DFT results

When Ti(OMe)4 adsorbed on α-quartz SiO2(0001) with 9.7 geminal silanols per nm² (coverage 0.70 per nm², intact) is calculated with HSE06-D3//r2SCAN+rVV10 (remark: the same calculation in r2SCAN+rVV10 missed its lab check; counts from the monomer, though the vapour can be largely dimers), the adsorption energy, defined as E(adsorbate/surface) − E(surface) − E(free adsorbate) is -0.96 eV.

We ran HSE06-D3//r2SCAN+rVV10 on RuO4 on a Si(100)-(2×1) slab whose dimer atoms each carry one H (coverage 0.85 per nm², intact) (remark: not checked against measurements; the gap nearly closes, so it's sensitive to the cell and method; at best metastable, as a reacted form is lower in r2SCAN+rVV10; a bond of the surface opens) and found that its adsorption energy, defined as E(adsorbate/surface) − E(surface) − E(free adsorbate) is -4.07 eV.